Simulation summary

With PBEsol ΔSCF on r2SCAN+rVV10 geometries, we obtain for a C atom (in C4F5; bonded to 2 C and F) of reacted hexafluorobutadiene (split into C4F5 (on Si) and F (on Si)) on Si(100)-(2×1), with one OH and one H on each dimer, and every OH on the same side of the row (coverage 0.85 per nm²) (remark: its lab check passed, but had no case like this; other products may be lower) a BE(C 1s) relative to E_vac of the surface prior to adsorption (single-line experimental calibration) of 292.06 eV. With PBEsol ΔSCF on r2SCAN+rVV10 geometries, we obtain for a C atom (in CH3Al; bonded to 3 H and Al) of the adsorbed product of the step O-AlMe2* + H → O-AlMe* + CH4 (earlier: AlMe3 monomer binds at O-H and loses Me as CH4) on α-cristobalite SiO2(101) surface with 4.9 single silanol groups per nm² (coverage 0.61 × 10¹⁴ cm⁻²) (remark: its lab check passed, but had no case like this; the product may have lower forms) a BE(C 1s) relative to E_vac of the surface prior to adsorption (single-line experimental calibration) of 289.21 eV. With HSE06 ΔSCF on r2SCAN+rVV10 geometries, we obtain for a C atom (in CH3; bonded to 3 H, and to Ga of the surface) of reacted GaMe3 (split into C2H6Ga (on O) and CH3 (on Ga)) on clean a-InGaZnO4 slab (coverage 0.86 × 10¹⁴ cm⁻²) (remark: its lab check passed, but had no case like this; one small patch, and a learned potential made the glass; other products may be lower) a BE(C 1s) relative to E_vac of the surface prior to adsorption (single-line experimental calibration) of 289.10 eV. With PBEsol ΔSCF on r2SCAN+rVV10 geometries, we obtain for a C atom (bonded to 2 O and C) of intact adsorbed EtCOOH on adsorbate-free Ru (0001) facet (coverage 0.99 × 10¹⁴ cm⁻²) (remark: its lab check passed, but had no case like this) a C 1s binding energy (referenced to the Fermi level, calibrated to one measured line) of 287.43 eV. With r2SCAN ΔSCF on r2SCAN+rVV10 geometries, we obtain for a C atom (in C5CrO5; bonded to O and Cr) of reacted Cr(CO)6 (split into C5CrO5 (on Cu) and CO (on Cu)) on bare Cu(111) (coverage 1.14 per nm²) (remark: its lab check passed, but had no case like this; other products may be lower; a charge-transfer final state, so the main line may lie higher) a C 1s binding energy (referenced to the Fermi level, calibrated to one measured line) of 286.09 eV. With PBEsol ΔSCF on r2SCAN+rVV10 geometries, we obtain for a C atom (in CH3; bonded to 3 H, and to Al of the surface; one of 2 alike) of reacted InMe3 (split into CH3In (on N) and 2 × CH3 (on Al)) on clean AlN(10-10) (coverage 1.08 × 10¹⁴ cm⁻²) (remark: its lab check passed, but had no case like this; other products may be lower) a BE(C 1s) relative to E_vac of the surface prior to adsorption (single-line experimental calibration) of 288.27 eV. Calculations on a C atom (bonded to H, 2 C and Ir; C-C 1.44 to 1.53 Å, C-Ir 2.11 Å; one of 4 alike) of gaseous (1,5-cyclooctadiene)(ethylcyclopentadienyl)iridium (Ir(EtCp)(cod)) (isolated, in vacuum) with PBEsol ΔSCF on r2SCAN+rVV10 geometries (remark: its lab check passed, but lacked some of these elements) yield a C 1s binding energy (referenced to the vacuum level, calibrated to one measured line) of 289.46 eV and a shift in C 1s core ionisation energy relative to carbon attached to 4 H in CH4 gas of -1.38 eV. With r2SCAN ΔSCF on r2SCAN+rVV10 geometries, we obtain for a C atom (in C7H10Pt; bonded to H, 2 C and Pt) of reacted Pt(MeCp)Me3 (split into C7H10Pt (on Co) and 2 × CH3 (on Co)) on bare Co(0001) (coverage 1.19 per nm²) (remark: its lab check passed, but had no case like this; other products may be lower) a C 1s binding energy (referenced to the Fermi level, calibrated to one measured line) of 284.17 eV. With HSE06 ΔSCF on r2SCAN+rVV10 geometries, we obtain for a C atom (bonded to 3 H and N; one of 8 alike) of intact adsorbed Zr(NMe2)4 on am-HfO2 with a surface OH concentration of 6.7 per nm² (coverage 0.84 × 10¹⁴ cm⁻²) (remark: its lab check passed, but had no case like this; one small patch, and a learned potential made the glass; at best metastable, as a reacted form is lower; a bond of the surface opens) a BE(C 1s) relative to E_vac of the surface prior to adsorption (single-line experimental calibration) of 290.40 eV. With RPBE ΔSCF on r2SCAN+rVV10 geometries, we obtain for a C atom (in CH3; bonded to 3 H, and to Ir of the surface) of the adsorbed product of the step SiMe3* → SiMe2* + Me* (earlier: SiMe3(NMe2) dissociates at its bond to NMe2) on adsorbate-free Ir (111) facet (coverage 0.98 × 10¹⁴ cm⁻²) (remark: its lab check passed, but had no case like this; the product may have lower forms) a C 1s binding energy (referenced to the Fermi level, calibrated to one measured line) of 282.93 eV. Calculations on a C atom (bonded to H and 2 C, and to Ru of the surface; one of 2 alike) of intact adsorbed (2,4-dimethylpentadienyl)(ethylcyclopentadienyl)ruthenium on clean RuAl(110) (coverage 1.00 × 10¹⁴ cm⁻²) with PBEsol ΔSCF on r2SCAN+rVV10 geometries (remark: its lab check passed, but had no case like this; partly dissociated, with a bond stretched by over 18%) yield a C 1s binding energy (referenced to the Fermi level, calibrated to one measured line) of 284.31 eV. Calculations on a C atom (bonded to H and 2 C) of gaseous hexafluoroacetylacetone (enol) (Hhfac) (isolated, in vacuum) with r2SCAN ΔSCF on r2SCAN+rVV10 geometries yield a C 1s binding energy (referenced to the vacuum level, calibrated to one measured line) of 291.79 eV, a shift in C 1s core ionisation energy relative to carbon attached to 4 H in CH4 gas of 0.95 eV, an initial-state contribution to the carbon 1s chemical shift from carbon with 4 bonded hydrogen neighbours in CH4 vapour of 2.10 eV and a screening contribution to the C 1s binding energy shift with respect to C bound to 4 H atoms in gaseous CH4 of -1.15 eV. With PBEsol ΔSCF on r2SCAN+rVV10 geometries, we obtain for a C atom (in a molecule with no bond to the surface; bonded to 3 C and Ru; one of 2 alike) of intact adsorbed Ru(EtCp)2 on bare NiAl(110) (coverage 1.08 per nm²) (remark: its lab check passed, but had no case like this; the hole is probably overscreened in this small cell) a C 1s binding energy (referenced to the Fermi level, calibrated to one measured line) of 284.81 eV. With r2SCAN ΔSCF on r2SCAN+rVV10 geometries, we obtain for a C atom (bonded to 2 C and N) of intact adsorbed aniline on clean m-ZrO2(-111) (coverage 0.75 × 10¹⁴ cm⁻²) (remark: its lab check passed, but had no case like this) a BE(C 1s) relative to E_vac of the surface prior to adsorption (single-line experimental calibration) of 291.23 eV. With RPBE ΔSCF on r2SCAN+rVV10 geometries, we obtain for a C atom (in C3H7Si; bonded to 2 H and 2 C) of reacted Si(nPr)Cl3 (split into C3H7Si (on Mo) and 3 × Cl (on Mo)) on adsorbate-free Mo (110) facet (coverage 0.89 × 10¹⁴ cm⁻²) (remark: its lab check passed, but had no case like this; other products may be lower; a charge-transfer final state, so the main line may lie higher) a C 1s binding energy (referenced to the Fermi level, calibrated to one measured line) of 284.76 eV. Calculations on a C atom (in C2H6N; bonded to 3 H and N; one of 2 alike) of reacted Sn(NMe2)4 (split into C6H18N3Sn (on Co and Si) and C2H6N (on Si)) on clean CoSi2(111) surface with Si–Co–Si trilayer termination (coverage 0.91 × 10¹⁴ cm⁻²) with PBEsol ΔSCF on r2SCAN+rVV10 geometries (remark: its lab check passed, but had no case like this; other products may be lower) yield a C 1s binding energy (referenced to the Fermi level, calibrated to one measured line) of 285.28 eV. With r2SCAN ΔSCF on r2SCAN+rVV10 geometries, we obtain for a C atom (bonded to O, and to Ti of the surface) of intact adsorbed CO on clean TiN(100) (coverage 0.86 × 10¹⁴ cm⁻²) (remark: its lab check passed, but had no case like this) a C 1s binding energy (referenced to the Fermi level, calibrated to one measured line) of 285.68 eV. With RPBE ΔSCF on r2SCAN+rVV10 geometries, we obtain for a C atom (in C3H9Si; bonded to 3 H and Si; one of 3 alike) of the adsorbed product of the step SiMe3(NMe2) → SiMe3* + NMe2* on adsorbate-free Pd (111) facet (coverage 0.95 × 10¹⁴ cm⁻²) (remark: its lab check passed, but had no case like this; the product may have lower forms) a C 1s binding energy (referenced to the Fermi level, calibrated to one measured line) of 283.42 eV. With r2SCAN ΔSCF on r2SCAN+rVV10 geometries, we obtain for a C atom (in C6O6W; bonded to O and W, and to N of the surface) of reacted W(CO)6 (inserted into a surface Si-N bond) on amorphous Si3N4 with 4.3 NH2 and 4.3 NH per nm² (coverage 0.86 per nm²) (remark: its lab check passed, but had no case like this; one small patch, and a learned potential made the glass; the surface is metastable, as it has a lower form; other products may be lower; less sure, as electrons probably drifted into a level that the hole pulls down) a BE(C 1s) relative to E_vac of the surface prior to adsorption (single-line experimental calibration) of 290.42 eV. Calculations on a C atom (in CH3; bonded to 3 H, and to Si of the surface) of reacted AlMeCl2 (split into AlCl2 (on Ni and Si) and CH3 (on Si)) on clean NiSi(010) (Pnma setting, b the shortest axis) (coverage 0.89 × 10¹⁴ cm⁻²) with PBEsol ΔSCF on r2SCAN+rVV10 geometries (remark: its lab check passed, but had no case like this; the thin slab distorts; the surface is metastable, as it has a lower form; other products may be lower) yield a C 1s binding energy (referenced to the Fermi level, calibrated to one measured line) of 283.28 eV. With HSE06 ΔSCF on r2SCAN+rVV10 geometries, we obtain for a C atom (bonded to 3 H and Si; one of 3 alike) of gaseous ethoxytrimethylsilane (SiMe3(OEt)) (isolated, in vacuum) a C 1s binding energy (referenced to the vacuum level, calibrated to one measured line) of 289.81 eV and a shift in C 1s core ionisation energy relative to carbon attached to 4 H in CH4 gas of -1.03 eV. Calculations on a C atom (bonded to H and 2 N, and to W of the surface) of intact adsorbed imidazole on adsorbate-free W (110) facet (coverage 0.88 × 10¹⁴ cm⁻²) with RPBE ΔSCF on r2SCAN+rVV10 geometries (remark: its lab check passed, but had no case like this) yield a C 1s binding energy (referenced to the Fermi level, calibrated to one measured line) of 285.25 eV. Calculations on a C atom (bonded to 3 H and N; one of 8 alike) of gaseous tetrakis(dimethylamido)hafnium (Hf(NMe2)4) (isolated, in vacuum) with RPBE ΔSCF on r2SCAN+rVV10 geometries (remark: its lab check passed, but lacked some of these elements) yield a C 1s binding energy (referenced to the vacuum level, calibrated to one measured line) of 290.78 eV and a shift in C 1s core ionisation energy relative to carbon attached to 4 H in CH4 gas of -0.06 eV. Calculations on a C atom (in C2H6In; bonded to 3 H and In; one of 2 alike) of the adsorbed product of the step InMe3 → InMe2* + Me* on adsorbate-free Rh (111) facet (coverage 1.01 × 10¹⁴ cm⁻²) with r2SCAN ΔSCF on r2SCAN+rVV10 geometries (remark: its lab check passed, but had no case like this; the product may have lower forms) yield a C 1s binding energy (referenced to the Fermi level, calibrated to one measured line) of 282.80 eV. Calculations on a C atom (bonded to H, 2 C and Ir; C-C 1.42 to 1.43 Å, C-Ir 2.27 Å; one of 2 alike) of gaseous (1,3-cyclohexadiene)(methylcyclopentadienyl)iridium (Ir(MeCp)(chd)) (isolated, in vacuum) with PBEsol ΔSCF on r2SCAN+rVV10 geometries (remark: its lab check passed, but lacked some of these elements) yield a C 1s binding energy (referenced to the vacuum level, calibrated to one measured line) of 290.17 eV and a shift in C 1s core ionisation energy relative to carbon attached to 4 H in CH4 gas of -0.67 eV.